According to DFT-PBEsol, hexagonal Pd<sub>3</sub>Ni<sub>7</sub> (space group P-6m2, No. 187) has a bulk modulus of 214 GPa.
At the PET-OMat-S (machine-learned potential) level, Li6TaNb4VCo6Al6 (space group P1) shows a bulk modulus of 121 GPa.
At the PET-OMat-S (machine-learned potential) level, trigonal Cu<sub>6</sub>Ru<sub>6</sub>NbIr<sub>3</sub> (space group P3m1, No. 156) shows a bulk modulus of 215 GPa.
At the DFT-r2SCAN level, orthorhombic YLu<sub>2</sub>Au<sub>5</sub> (space group Amm2, No. 38) shows a bulk modulus of 106 GPa.
According to DFT-PBEsol, orthorhombic Ca<sub>3</sub>MgS<sub>4</sub> (space group Cmmm, No. 65) has a bulk modulus of 65 GPa.
According to HISS, rhombohedral Mg<sub>3</sub>Zr<sub>2</sub> (space group R-3m, No. 166) has a bulk modulus of 57 GPa.
At the DFT-PBEsol level, Pt3AgCu4 (space group Pmm2) shows a bulk modulus of 199 GPa.
At the PET-MAD-S 1.6 (machine-learned potential) level, Sr2Hg3Al (space group P-6m2) shows a bulk modulus of 36 GPa.
At the DFT-PBEsol level, tetragonal Mg<sub>2</sub>PtSn (space group P4/mmm, No. 123) shows a bulk modulus of 72 GPa.
At the MACE-MPA-0 (machine-learned potential) level, monoclinic Y<sub>6</sub>As<sub>5</sub>Bi (space group C2/m, No. 12) shows a bulk modulus of 71 GPa.
At the MACE-MPA-0 (machine-learned potential) level, monoclinic Sr<sub>2</sub>Pd<sub>2</sub>Ga (space group C2/c, No. 15) shows a bulk modulus of 43 GPa.
According to DFT-PBEsol, Hf2Co2Au (space group P4/mbm) has a bulk modulus of 180 GPa.